Computed values

Crystal & Symmetry & Method & Remark & Result \\
\hline
L10 NbIr & - & TM & - & density of states within about 0.4 eV of the Fermi level 0.847 states/eV per atom \\
ScSe$_5$ & Cmcm & PET-MAD-S 1.6 (machine-learned potential) & doubtful: it includes the strain energy of another functional's geometry & energy of formation -0.69 eV per atom \\